Calculated properties

Formula & System & Theory & Remark & Result \\
\hline
methylated amorphous SiO$_2$ with 2.8 Si-CH$_3$/nm² and 1.4 OH/nm² (model of SiOCH) & reaction O-H* + Ru(chd)(CO)3 → O-Ru(CO)3(chd·H)* (Ru(chd)(CO)3 = tricarbonyl(1,3-cyclohexadiene)ruthenium) at a full inhibitor layer of (dimethylamino)trimethylsilane (bound by SiMe3(NMe2) + H* → SiC3H9* + C2H7N; 0.7 per nm²), 1.45 nm² surface unit cell & r2SCAN+rVV10 & not checked against measurements; from a constrained structure, not a true saddle; one patch of a glass that a learned potential made; the slab may have a lower form & transition-state energy relative to the separated reactants 3.38 eV; ΔE‡ (from the adsorbed state) 4.02 eV; inhibitor-induced shift in transition-state energy (inhibited minus uninhibited surface, each at its best site) 2.77 eV \\
Al on Hf's site in free-standing monolayer 1T-HfS2 & - & HSE06 & depends on the cell's size; one charge is never the lowest in HSE06 (negative U); such values missed their lab check & (+/0) donor level above the valence band 0.61 eV; (+/0) donor level below the conduction band 1.57 eV; vacuum-referenced (+1/0) charge transition level -6.45 eV; (0/−) acceptor level above the valence band 0.28 eV; (0/−) acceptor level below the conduction band 1.90 eV; vacuum-referenced (0/-1) charge transition level -6.78 eV \\